Simulation summary

PET-MAD-S 1.6 (machine-learned potential) run on tetragonal Mg₄Pd₅Au [No. 123] finished: lowest optical phonon at the zone centre (negative if imaginary) = 51.81 cm⁻¹